silicon, defect pair of a native silicon interstitial and aluminum on a lattice site (Si_i–Al_Si), spin state with total moment 1 μB for defect charge +2 and 0 μB for defect charge +1 by DD-r²SCAN + one-dimensional multiphonon theory with HSE06 coupling (remark: it has rearranged away from the named sites; other routes probably dominate; such values missed their lab check badly, and real capture can be far faster) → direct multiphonon capture cross-section at 300 K (hole capture at charge +1) 1.9e-24 cm²
zinc(II) oxide, defect pair of a missing zinc atom and nitrogen replacing oxygen (v_Zn–N_O), net spin moment: 1 μB for charge 0, 2 μB for charge -1, metastable defect configuration for charge 0 by r²SCAN + one-dimensional multiphonon theory with HSE06 coupling (remark: one charge is never the lowest (negative U); may be a broken-symmetry spin state; such values missed their lab check badly, and real capture can be far faster) → direct multiphonon capture cross-section at 300 K (electron capture at charge 0) 1.5e-21 cm²